Compound & Space group & System & Functional & Remark & Result \\
\hline
wurtzite gallium(III) nitride & P6$_3$mc, #186 & Ca-Be pair ($\mathrm{Ca_{Ga}}$–$\mathrm{Be_{i}}$), charge +1, C1 but nearly Cs symmetry, local vibrational mode: the 8th highest of 9 found about its light atoms, in a phonon gap & r2SCAN & further local modes may be missing & proportion of the vibrational mode's kinetic energy localised on the beryllium of the defect 0.27; normalized kinetic energy distribution (KED) weight in the mode for a neighboring N atom 1.59 Å away from the defect's Be 0.21; normalized kinetic energy distribution (KED) weight in the mode for a neighboring N atom 1.67 Å away from the defect's Be 0.17; normalized kinetic energy distribution (KED) weight in the mode for a neighboring N atom 1.68 Å away from the defect's Be 0.12; fraction of the mode's kinetic energy on a nearby Ca atom 0.06; fraction of the mode's kinetic energy on a Ga atom 2.30 Å from the defect's Be atom 0.05 \\
B1 magnesia & - & B-for-Mg substitution ($\mathrm{B_{Mg}}$), charge 0, C3v symmetry, local vibrational mode: the highest of 2 & r2SCAN & - & proportion of the vibrational mode's kinetic energy localised on the boron of the defect 0.68; proportion of the vibrational mode's kinetic energy carried by an O neighbour 1.55 Å away from the B of the defect (greatest share of 3 such neighbours) 0.09; proportion of the vibrational mode's kinetic energy carried by an O neighbour 1.55 Å away from the B of the defect (2nd greatest share of 3 such neighbours) 0.08; mode kinetic energy fraction on O at 1.55 Å from the defect B atom (3rd highest value among 3 such neighbors) 0.07; vibration angle of the defect's B atom from a ⟨111⟩ direction 6 deg \\
2H-MoS2 & P63/mmc & Cl on S's site next to O on S's site, 2H polytype, at the measured lattice, charge +1, C3v symmetry, local vibrational mode: the highest of 3 & r2SCAN & - & proportion of the vibrational mode's kinetic energy localised on the oxygen of the defect 0.80; maximum kinetic energy distribution (KED) fraction among the 3 molybdenum atoms 2.05 Å from the defect's oxygen 0.04; fraction of the mode's kinetic energy on a Mo atom 2.05 Å from the defect's O atom (2nd largest fraction among 3 such atoms) 0.04; fraction of the mode's kinetic energy on a Mo atom 2.05 Å from the defect's O atom (3rd largest fraction among 3 such atoms) 0.04; fraction of the mode's kinetic energy on a nearby Cl atom 0.02; angle between the c axis and the displacement of the defect O atom 0 deg \\
cubic indium(III) phosphide & F$\bar{4}$3m, #216 & Si-vacancy pair ($\mathrm{Si_{In}}$–$\mathrm{V_{In}}$), charge -1, C1 symmetry, local vibrational mode: the 3rd highest of 7 & r2SCAN & - & proportion of the vibrational mode's kinetic energy localised on the silicon of the defect 0.57; greater of the fractional contributions to the mode kinetic energy from the 2 P neighbours 2.34 Å away from the Si of the defect 0.20; lower of the kinetic energy distribution (KED) fractions for the 2 phosphorus atoms 2.34 Å from the defect's silicon 0.15; fraction of the mode's kinetic energy on a P atom 2.25 Å from the defect's Si atom 0.02; vibration angle of the defect's Si atom from a ⟨110⟩ direction 4 deg \\
zinc-blende gallium(III) arsenide & F$\bar{4}$3m, #216 & N-Te pair ($\mathrm{N_{As}}$–$\mathrm{Te_{As}}$), charge +1, Cs symmetry, local vibrational mode: the 2nd highest of 3 & r2SCAN & - & proportion of the vibrational mode's kinetic energy localised on the nitrogen of the defect 0.94; vibration angle of the defect's N atom from a ⟨110⟩ direction 0 deg \\
bixbyite indium(III) oxide & Ia$\bar{3}$, #206 & N-Zn pair ($\mathrm{N_{O}}$–$\mathrm{Zn_{In}}$), charge -1, C1 symmetry, local vibrational mode: the only one, mainly a stretch of In-N & r2SCAN & - & proportion of the vibrational mode's kinetic energy localised on the nitrogen of the defect 0.83; normalized kinetic energy distribution (KED) weight in the mode for a neighboring In atom 2.11 Å away from the defect's N 0.03; vibration angle of the defect's N atom from a ⟨111⟩ direction 22 deg \\
diamond (carbon) & - & Sn-C pair ($\mathrm{Sn_{C}}$–$\mathrm{C_{i}}$), charge -2, Cs symmetry, local vibrational mode: the 6th highest of 6 found about its light atoms, mostly of atoms other than the defect's C & r2SCAN & the defect has a further local mode, which wasn't calculated & fraction of the mode's kinetic energy on a nearby C atom (4th largest contribution among 6 such atoms) 0.04; fraction of the mode's kinetic energy on a nearby C atom (5th largest contribution among 6 such atoms) 0.03; fraction of the mode's kinetic energy on a nearby C atom (6th largest contribution among 6 such atoms) 0.02 \\
4H-silicon carbide & - & P-N pair ($\mathrm{P_{Si}}$–$\mathrm{N_{i}}$), 4H polytype, charge +1, C1 symmetry, local vibrational mode: the 3rd highest of 4 & r2SCAN & may lie within the host's longitudinal optical band & proportion of the vibrational mode's kinetic energy localised on the nitrogen of the defect 0.72; fraction of the mode's kinetic energy on a Si atom 1.70 Å from the defect's N atom 0.12; fraction of the mode's kinetic energy on a Si atom 1.72 Å from the defect's N atom 0.07; angle between the c axis and the displacement of the defect N atom 35 deg \\
low quartz (silicon dioxide) & - & Al-Cu pair ($\mathrm{Al_{Si}}$–$\mathrm{Cu_{i}}$), charge +1, C1 symmetry, local vibrational mode: the 2nd highest of 2, mostly of atoms other than the defect's Al, in a phonon gap & r2SCAN & may lie within the host's longitudinal optical band & fraction of the mode's kinetic energy on an O atom 1.81 Å from the defect's Al (larger fraction of 2 such atoms) 0.38; fraction of the mode's kinetic energy on an O atom 1.81 Å from the defect's Al (smaller fraction of 2 such atoms) 0.27; modal KE fraction (nearby Si, higher value of 2) 0.16; squared amplitude of the normalized mass-weighted eigenvector on a nearby Si atom (smaller value of 2 such atoms) 0.11 \\
alpha-germanium & - & P-vacancy pair ($\mathrm{P_{Ge}}$–$\mathrm{V_{Ge}}$), at the measured lattice, charge -3, C3v symmetry, local vibrational mode: the only one, 2-fold degenerate & r2SCAN & - & proportion of the vibrational mode's kinetic energy localised on the phosphorus of the defect 0.72; maximum kinetic energy distribution (KED) fraction among the 3 germanium atoms 2.39 Å from the defect's phosphorus 0.08; fraction of the mode's kinetic energy on a Ge atom 2.39 Å from the defect's P atom (2nd largest fraction among 3 such atoms) 0.08; fraction of the mode's kinetic energy on a Ge atom 2.39 Å from the defect's P atom (3rd largest fraction among 3 such atoms) 0.08 \\
2H-tungsten disulphide & - & C-vacancy pair ($\mathrm{C_{S}}$–$\mathrm{V_{W}}$), 2H polytype, at the measured lattice, charge -2, C1 symmetry, local vibrational mode: the highest of 4 & r2SCAN & - & proportion of the vibrational mode's kinetic energy localised on the carbon of the defect 0.89; normalized kinetic energy distribution (KED) weight in the mode for a neighboring S atom 1.80 Å away from the defect's C 0.06; normalized kinetic energy distribution (KED) weight in the mode for a neighboring S atom 1.79 Å away from the defect's C 0.04; angle between the c axis and the displacement of the defect C atom 85 deg \\
wurtzite AlN & P63mc & C on N's site next to a vacancy of N, charge +2, Cs symmetry, local vibrational mode: the only one & r2SCAN & may lie within the host's longitudinal optical band & proportion of the vibrational mode's kinetic energy localised on the carbon of the defect 0.64; normalized kinetic energy distribution (KED) weight in the mode for a neighboring Al atom 1.86 Å away from the defect's C 0.08; normalized kinetic energy distribution (KED) weight in the mode for a neighboring Al atom 1.89 Å away from the defect's C 0.07; angle between the c axis and the displacement of the defect C atom 48 deg \\
zinc-blende SiGe & F-43m & P on Ge's site next to interstitial F, an ordered alloy, charge 0, C3v symmetry, local vibrational mode: the highest of 5, mainly a stretch of Si-F & r2SCAN & - & proportion of the vibrational mode's kinetic energy localised on the fluorine of the defect 0.62; fraction of the mode's kinetic energy on a Si atom 1.76 Å from the defect's F atom 0.27; vibration angle of the defect's F atom from a ⟨111⟩ direction 0 deg \\
α-quartz germania & P3$_1$21, #152 & P-Y pair ($\mathrm{P_{Ge}}$–$\mathrm{Y_{Ge}}$), charge 0, C1 symmetry, local vibrational mode: the 8th highest of 9, mostly of atoms other than the defect's P, in a phonon gap & r2SCAN & - & fraction of the mode's kinetic energy on a nearby Ge atom 0.04 \\
cubic boron arsenide & F$\bar{4}$3m, #216 & As-C pair ($\mathrm{As_{B}}$–$\mathrm{C_{As}}$), charge -1, C3v symmetry, local vibrational mode: the 2nd highest of 4, mostly of atoms other than the defect's C, 2-fold degenerate, in a phonon gap & r2SCAN & the cell may be too small; may depend on the cell's size and k-points & fraction of the mode's kinetic energy on a nearby B atom (4th largest contribution among 4 such atoms) 0.05 \\
polar orthorhombic hafnia & Pca2$_1$, #29 & C-N pair ($\mathrm{C_{O}}$–$\mathrm{N_{O}}$), charge -1, at a 4-fold site of O, C1 symmetry, local vibrational mode: the only one, mainly a stretch of Hf-C & r2SCAN & may lie within the host's longitudinal optical band & proportion of the vibrational mode's kinetic energy localised on the carbon of the defect 0.43; proportion of the vibrational mode's kinetic energy localised on the nitrogen of the defect 0.18; fraction of the mode's kinetic energy on a nearby O atom 0.11; normalized kinetic energy distribution (KED) weight in the mode for a neighboring O atom 2.63 Å away from the defect's C 0.04 \\
c-silicon & - & B-Mn pair ($\mathrm{B_{Si}}$–$\mathrm{Mn_{i}}$), charge 0, Cs but nearly C3v symmetry, local vibrational mode: the 2nd highest of 3 & r2SCAN & less sure, as it changed much in a smaller cell & proportion of the vibrational mode's kinetic energy localised on the boron of the defect 0.63; fraction of the mode's kinetic energy on a Si atom 2.13 Å from the defect's B atom 0.15; greater of the fractional contributions to the mode kinetic energy from the 2 Si neighbours 2.15 Å away from the B of the defect 0.06; lower of the kinetic energy distribution (KED) fractions for the 2 silicon atoms 2.15 Å from the defect's boron 0.05; vibration angle of the defect's B atom from a ⟨111⟩ direction 23 deg \\
alpha-Al2O3 & R-3c & C on Al's site next to Mg on Al's site, charge +3, C1 symmetry, local vibrational mode: the highest of 3, mainly a stretch of O-C & r2SCAN & the ground state's spin is unsure & proportion of the vibrational mode's kinetic energy localised on the carbon of the defect 0.73; normalized kinetic energy distribution (KED) weight in the mode for a neighboring O atom 1.28 Å away from the defect's C 0.20; normalized kinetic energy distribution (KED) weight in the mode for a neighboring O atom 1.30 Å away from the defect's C 0.04; angle between the c axis and the displacement of the defect C atom 86 deg \\
2H-tungsten diselenide & - & Mo-P pair ($\mathrm{Mo_{W}}$–$\mathrm{P_{Se}}$), 2H polytype, at the measured lattice, charge -1, Cs symmetry, local vibrational mode: the highest of 4 & r2SCAN & - & proportion of the vibrational mode's kinetic energy localised on the phosphorus of the defect 0.81; fraction of the mode's kinetic energy on a Mo atom 2.44 Å from the defect's P atom 0.10; greater of the fractional contributions to the mode kinetic energy from the 2 W neighbours 2.43 Å away from the P of the defect 0.03; lower of the kinetic energy distribution (KED) fractions for the 2 tungsten atoms 2.43 Å from the defect's phosphorus 0.03; angle between the c axis and the displacement of the defect P atom 1 deg \\
B3 aluminum arsenide & - & C-vacancy pair ($\mathrm{C_{As}}$–$\mathrm{V_{As}}$), charge +2, Cs symmetry, local vibrational mode: the highest of 8, mainly a stretch of Al-C & r2SCAN & the structure may be metastable in r2SCAN & proportion of the vibrational mode's kinetic energy localised on the carbon of the defect 0.80; normalized kinetic energy distribution (KED) weight in the mode for a neighboring Al atom 1.95 Å away from the defect's C 0.16; vibration angle of the defect's C atom from a ⟨111⟩ direction 27 deg \\
zinc-blende gallium(III) phosphide & - & N-O pair ($\mathrm{N_{P}}$–$\mathrm{O_{P}}$), charge 0, Cs symmetry, local vibrational mode: the 5th highest of 5 & r2SCAN & - & proportion of the vibrational mode's kinetic energy localised on the oxygen of the defect 0.82; greater of the fractional contributions to the mode kinetic energy from the 2 Ga neighbours 2.01 Å away from the O of the defect 0.02; lower of the kinetic energy distribution (KED) fractions for the 2 gallium atoms 2.01 Å from the defect's oxygen 0.02; vibration angle of the defect's O atom from a ⟨110⟩ direction 0 deg \\
cuprite (copper(I) oxide) & - & vacancy-H pair ($\mathrm{V_{O}}$–$\mathrm{H_{i}}$), charge -1, C2v symmetry, local vibrational mode: the highest of 2 & r2SCAN & - & proportion of the vibrational mode's kinetic energy localised on the hydrogen of the defect 0.98; vibration angle of the defect's H atom from a ⟨100⟩ direction 0 deg \\
cubic Y2O3 & Ia-3 & Si on Y's site, charge +2, C1 but nearly C2 symmetry, local vibrational mode: the 3rd highest of 4 & r2SCAN & - & proportion of the vibrational mode's kinetic energy localised on the silicon of the defect 0.41; fraction of the mode's kinetic energy on an O atom 1.69 Å from the defect's Si (larger fraction of 2 such atoms) 0.27; fraction of the mode's kinetic energy on an O atom 1.69 Å from the defect's Si (smaller fraction of 2 such atoms) 0.12; normalized kinetic energy distribution (KED) weight in the mode for a neighboring O atom 1.68 Å away from the defect's Si 0.12; vibration angle of the defect's Si atom from a ⟨100⟩ direction 16 deg \\
hexagonal La2O3 & P-3m1 & Al on La's site next to interstitial H, charge -1, Cs symmetry, local vibrational mode: the 5th highest of 7 & r2SCAN & - & proportion of the vibrational mode's kinetic energy localised on the aluminum of the defect 0.44; fraction of the mode's kinetic energy on an O atom 1.79 Å from the defect's Al (larger fraction of 2 such atoms) 0.28; fraction of the mode's kinetic energy on an O atom 1.79 Å from the defect's Al (smaller fraction of 2 such atoms) 0.23; angle between the c axis and the displacement of the defect Al atom 90 deg \\